Formula & Space group & System & Theory & Remark & Result \\
\hline
VMoN2 & P-6m2 & - & DFT-r2SCAN & - & mean density of states in a window of roughly ±0.2 eV centred on E_F 0.471 states/eV per atom; average Fermi velocity 4.344 10⁵ m/s \\
PdCuAsO & P4/nmm, No. 129 & (100) slab, film 7.8 angstroms in thickness & DFT (LDA) & - & mean density of states in a window of roughly ±0.2 eV centred on E_F 0.567 states/eV per atom \\
VPt3 & P63/mmc, No. 194 & (0001) slab, film 8.9 angstroms in thickness & DFT-HSE06 & - & mean density of states in a window of roughly ±0.2 eV centred on E_F 0.512 states/eV per atom; spin polarization near the Fermi level 28.62 %; maximum spin magnetic moment on a single atom 2.005 Bohr magnetons \\
LaCoPO (lanthanum cobalt phosphide oxide) & - & (100)-oriented film, thickness ~10 Å, Lu replacing the outermost La atoms & DFT-HSE06 & doubtful & mean density of states in a window of roughly ±0.2 eV centred on E_F 0.175 states/eV per atom \\
Nb8V2Mo & C2/m, No. 12 & (100) slab, film 22.6 angstroms in thickness & r²SCAN+SOC & - & mean density of states in a window of roughly ±0.2 eV centred on E_F 1.306 states/eV per atom \\
Sc5RhGa4 & P4/mmm & (110) surface, 9.3 Å film & DFT-PBEsol & - & mean density of states in a window of roughly ±0.2 eV centred on E_F 0.725 states/eV per atom \\
Co5Ga4Al & P4/mmm, No. 123 & (101) slab, film 11.1 angstroms in thickness & DFT-HSE06 & - & mean density of states in a window of roughly ±0.2 eV centred on E_F 0.253 states/eV per atom; spin polarization near the Fermi level -7.45 %; maximum spin magnetic moment on a single atom 1.775 Bohr magnetons \\
MnCo5Ga6 & Immm, No. 71 & (001) slab, film 12.0 angstroms in thickness & DFT-PBEsol & - & mean density of states in a window of roughly ±0.2 eV centred on E_F 0.612 states/eV per atom; spin polarization near the Fermi level -13.72 %; maximum spin magnetic moment on a single atom 2.865 Bohr magnetons \\